Computed values

Crystal	Space group	System	Method	Remark	γ_surf [J/m2]
V3Ag2	I4/mmm	(110) surface, 8.5 Å film	BLYP	doubtful: it includes the strain energy of another functional's geometry	1.29
ScHf4N4 (scandium hafnium nitride)	I4/m	(001) slab, film thickness 4.5 Å	hybrid DFT (HSE06)	doubtful: it includes the strain energy of another functional's geometry	1.63
Mg-Pt-Sn compound Mg2PtSn	P63/mmc	(0001) slab, film thickness 4.2 Å	DFT (LDA)	doubtful: it includes the strain energy of another functional's geometry	1.06
Ba2La4O2Sb3(101) surface	I4/mmm	film thickness 14.5 Å	hybrid DFT (HSE06)	doubtful: it includes the strain energy of another functional's geometry	0.72
AcOPZn(100) surface	P4/nmm	film thickness 6.1 Å	DFT (r2SCAN)	-	1.01
Rh5Pd	P4/mmm	(110) surface, 5.7 Å film	MACE-MPA-0 (machine-learned potential)	-	2.17
Co2GeNSr(100) surface	Cmcm	film thickness 7.8 Å	hybrid DFT (HSE06)	doubtful: it includes the strain energy of another functional's geometry	1.39
Al2CuGaIr2Ti3(010) surface	Amm2	film thickness 12.4 Å	DFT (r2SCAN)	-	2.54